Calculated properties

K3Tl4Te4 (Immm) by r2SCAN, for the best-conducting or the mean polarisation => lowest plasmon energy ħω_p (highest-conductivity or averaged polarization) 0.91 eV
NbS (P-6m2) by r2SCAN, for the best-conducting or the mean polarisation => lowest plasmon energy ħω_p (highest-conductivity or averaged polarization) 1.83 eV
Ba6PtCu (Amm2) by r2SCAN, for the best-conducting or the mean polarisation (remark: above a zero of ε1 at 3.12 eV that is too damped to count) => lowest plasmon energy ħω_p (highest-conductivity or averaged polarization) 7.35 eV
Zr2Se3 (C2/m) by r2SCAN, for the best-conducting or the mean polarisation (remark: above a zero of ε1 at 1.97 eV that is too damped to count) => lowest plasmon energy ħω_p (highest-conductivity or averaged polarization) 19.43 eV
Hf4ZnN2 (Cmcm) by r2SCAN+rVV10, for the best-conducting or the mean polarisation (remark: above a zero of ε1 at 1.00 eV that is too damped to count) => lowest plasmon energy ħω_p (highest-conductivity or averaged polarization) 17.73 eV
MAX-phase V2GeC by r2SCAN, for the best-conducting or the mean polarisation (remark: above a zero of ε1 at 0.53 eV that is too damped to count) => lowest plasmon energy ħω_p (highest-conductivity or averaged polarization) 19.57 eV
Sm2Mo2C3 (C2/m) by r2SCAN, for the best-conducting or the mean polarisation (remark: above a zero of ε1 at 0.91 eV that is too damped to count) => lowest plasmon energy ħω_p (highest-conductivity or averaged polarization) 13.38 eV
YPt2Sn (P63/mmc), wavelength: 555, thickness: 200 by PBEsol, for the best-conducting or the mean polarisation (remark: above a zero of ε1 at 2.11 eV that is too damped to count) => lowest plasmon energy ħω_p (highest-conductivity or averaged polarization) 12.92 eV
Ti2V2C3 (R-3m) by r2SCAN, for the best-conducting or the mean polarisation (remark: above a zero of ε1 at 0.65 eV that is too damped to count) => lowest plasmon energy ħω_p (highest-conductivity or averaged polarization) 12.28 eV
MnFeSn4 (I422) by r2SCAN, for the best-conducting or the mean polarisation (remark: above a zero of ε1 at 0.44 eV that is too damped to count) => lowest plasmon energy ħω_p (highest-conductivity or averaged polarization) 15.09 eV
LiY3Te4 (R-3m) by r2SCAN+rVV10, for the best-conducting or the mean polarisation => lowest plasmon energy ħω_p (highest-conductivity or averaged polarization) 1.55 eV
Ba4SI3 (P2/c) by r2SCAN+rVV10, for the best-conducting or the mean polarisation => lowest plasmon energy ħω_p (highest-conductivity or averaged polarization) 2.35 eV
Na2Sr2Ag15 (R-3m) by r2SCAN, for the best-conducting or the mean polarisation (remark: above a zero of ε1 at 3.97 eV that is too damped to count) => lowest plasmon energy ħω_p (highest-conductivity or averaged polarization) 7.78 eV
Y3BCl3 (I4132) by r2SCAN, for the best-conducting or the mean polarisation (remark: above a zero of ε1 at 1.37 eV that is too damped to count) => lowest plasmon energy ħω_p (highest-conductivity or averaged polarization) 11.66 eV
CaCu6Ge2 (P4/mmm), wavelength: 555, thickness: 200 by PBEsol, for the best-conducting or the mean polarisation => lowest plasmon energy ħω_p (highest-conductivity or averaged polarization) 14.19 eV
ThCoSn (P-62m) by r2SCAN, for the best-conducting or the mean polarisation (remark: above a zero of ε1 at 0.45 eV that is too damped to count) => lowest plasmon energy ħω_p (highest-conductivity or averaged polarization) 14.99 eV
YGe3 (Cmcm) by r2SCAN+rVV10, for the best-conducting or the mean polarisation => lowest plasmon energy ħω_p (highest-conductivity or averaged polarization) 16.19 eV
MnFe4Ga (P-3m1) by r2SCAN, for the best-conducting or the mean polarisation (remark: above a zero of ε1 at 2.82 eV that is too damped to count) => lowest plasmon energy ħω_p (highest-conductivity or averaged polarization) 15.81 eV
Hf8C3N2 (C2/m) by r2SCAN, for the best-conducting or the mean polarisation (remark: above a zero of ε1 at 1.40 eV that is too damped to count) => lowest plasmon energy ħω_p (highest-conductivity or averaged polarization) 20.92 eV
Ti3SiC2 (P63/mmc) by r2SCAN, for the best-conducting or the mean polarisation (remark: above a zero of ε1 at 0.80 eV that is too damped to count) => lowest plasmon energy ħω_p (highest-conductivity or averaged polarization) 18.18 eV
Na8Cd (I4/mmm) by r2SCAN+rVV10, for the best-conducting or the mean polarisation => lowest plasmon energy ħω_p (highest-conductivity or averaged polarization) 6.67 eV
Mn4Co5Ga (R-3m), wavelength: 300, thickness: 10 by r2SCAN, for the best-conducting or the mean polarisation (remark: above a zero of ε1 at 1.66 eV that is too damped to count) => lowest plasmon energy ħω_p (highest-conductivity or averaged polarization) 15.88 eV
C14 Laves phase ScTc2 (P63/mmc) by r2SCAN, for the best-conducting or the mean polarisation => lowest plasmon energy ħω_p (highest-conductivity or averaged polarization) 10.32 eV
Sc4TeS2 (Cmcm) by r2SCAN+rVV10, for the best-conducting or the mean polarisation (remark: above a zero of ε1 at 2.59 eV that is too damped to count) => lowest plasmon energy ħω_p (highest-conductivity or averaged polarization) 18.00 eV